At the PBEsol level, cubic cobalt(III) oxide (Co2O3) (Ia-3, #206) shows a volume of 8.6 A^3/atom.
According to MVS, CoPt2Zn (P4mm) has a density of states within about 0.2 eV of the Fermi energy of 0.516 states/eV per atom, an average Fermi velocity of 5.135 10⁵ m/s, a spin polarisation near the Fermi level of -40.51 % and a max. atomic spin moment m_s of 1.935 Bohr magnetons.